r2SCAN+rVV10 run on monoclinic Ca2Pd2Si (space group #15) finished: density = 5.19 g/cm³, energy above competing phases = 27 meV/atom, cohesive energy = 4.42 eV/atom, states at Fermi level = 0.51 per eV per atom
DFT (r2SCAN) run on orthorhombic Ti3Br (space group #63), no spin finished: density = 5.60 g/cm³, cohesive energy = 3.94 eV/atom, states at Fermi level = 0.888 per eV per atom
DFT (r2SCAN) run on cubic CoNi3Si8 (space group #221), no spin finished: density = 4.98 g/cm³, cohesive energy = 5.07 eV/atom, states at Fermi level = 0.139 per eV per atom
DFT (r2SCAN) run on cubic Nb26Ag (space group #229), no spin finished: density = 8.63 g/cm³, cohesive energy = 6.27 eV/atom, states at Fermi level = 1.243 per eV per atom
DFT (r2SCAN) run on orthorhombic Ca7In3O2 (space group #65) finished: density = 3.85 g/cm³, energy above competing phases = -4 meV/atom, cohesive energy = 3.70 eV/atom, states at Fermi level = 0.29 per eV per atom
r2SCAN+rVV10 run on Ru2Pt (space group I4/mmm) finished: density = 15.73 g/cm³, energy above competing phases = 9 meV/atom, cohesive energy = 6.52 eV/atom, states at Fermi level = 0.81 per eV per atom
DFT (r2SCAN) run on Mg56GeSi7N48 (space group F222) finished: density = 3.00 g/cm³, energy above competing phases = 86 meV/atom, cohesive energy = 4.17 eV/atom
r2SCAN+rVV10 run on defect chalcopyrite cadmium aluminum selenide finished: density = 4.48 g/cm³, energy above competing phases = -21 meV/atom, cohesive energy = 3.76 eV/atom [experiment: density = 4.54 g/cm³ (defect chalcopyrite)]
DFT (r2SCAN) run on rhombohedral TlNi3Se3 (space group #148) finished: density = 6.98 g/cm³, energy above competing phases = 46 meV/atom, cohesive energy = 3.67 eV/atom, states at Fermi level = 0.57 per eV per atom
r2SCAN+rVV10 run on CaLa2Te4 (space group I-42d) finished: density = 6.13 g/cm³, energy above competing phases = 19 meV/atom, cohesive energy = 4.83 eV/atom
DFT (r2SCAN) run on tetragonal CaZn11 (space group #141) finished: density = 6.78 g/cm³, energy above competing phases = 3 meV/atom, cohesive energy = 1.72 eV/atom, states at Fermi level = 0.17 per eV per atom
DFT (r2SCAN) run on orthorhombic perovskite lanthanum gallium oxide finished: density = 7.18 g/cm³, energy above competing phases = -15 meV/atom, cohesive energy = 6.00 eV/atom [experiment: density = 7.208 g/cm³ (perovskite, from unit-cell volume)]
DFT (r2SCAN) run on ZrMoP (space group P-62m) finished: density = 7.57 g/cm³, energy above competing phases = -35 meV/atom, cohesive energy = 5.98 eV/atom, states at Fermi level = 0.38 per eV per atom
DFT (r2SCAN) run on ThS (space group Fm-3m) finished: density = 9.36 g/cm³, energy above competing phases = -126 meV/atom, cohesive energy = 6.49 eV/atom, states at Fermi level = 0.63 per eV per atom [experiment: density = 9.56 g/cm³ (NaCl type, X-ray density, X-ray diffraction), cohesive energy = 6.55 eV per atom (heat of atomization)]
DFT (r2SCAN) run on WC-type hafnium monosulfide finished: density = 10.22 g/cm³, energy above competing phases = -153 meV/atom, cohesive energy = 6.39 eV/atom, states at Fermi level = 0.06 per eV per atom
r2SCAN+rVV10 run on orthorhombic K3TaTe2Se2 (space group #62) finished: density = 4.16 g/cm³, energy above competing phases = -9 meV/atom, cohesive energy = 3.83 eV/atom
r2SCAN+rVV10 run on trigonal InSb2Se3 (space group #164) finished: density = 5.99 g/cm³, energy above competing phases = 26 meV/atom, cohesive energy = 3.11 eV/atom, states at Fermi level = 0.01 per eV per atom
r2SCAN+rVV10 run on trigonal InGe2SbTe5 (space group #156) finished: density = 6.39 g/cm³, energy above competing phases = 37 meV/atom, cohesive energy = 3.05 eV/atom [experiment: InGe2SbTe5 (trigonal, P-3m1): density = 6.4356 g/cm³ (X-ray density from lattice parameters)]
r2SCAN+rVV10 run on rhombohedral Sn3Te4 (space group #166) finished: density = 6.47 g/cm³, energy above competing phases = -1 meV/atom, cohesive energy = 3.17 eV/atom, states at Fermi level = 0.48 per eV per atom
DFT (r2SCAN) run on CsBaPS4 (space group Pnma) finished: density = 3.47 g/cm³, energy above competing phases = -42 meV/atom, cohesive energy = 3.98 eV/atom
DFT (r2SCAN) run on D023 hafnium trialuminide finished: density = 6.39 g/cm³, energy above competing phases = -55 meV/atom, cohesive energy = 4.72 eV/atom, states at Fermi level = 0.27 per eV per atom [experiment: density = 6.31 g/cm³ (X-ray)]
DFT (r2SCAN) run on Ba3In2O5ClF (space group I4mm) finished: density = 5.75 g/cm³, energy above competing phases = 22 meV/atom, cohesive energy = 4.92 eV/atom
DFT (r2SCAN) run on rhombohedral YbMo6S8 (space group #148) finished: density = 6.06 g/cm³, energy above competing phases = -27 meV/atom, cohesive energy = 5.00 eV/atom, states at Fermi level = 0.79 per eV per atom
DFT (r2SCAN) run on cubic CdRh2O4 (space group #227) finished: density = 7.46 g/cm³, energy above competing phases = -52 meV/atom, cohesive energy = 4.38 eV/atom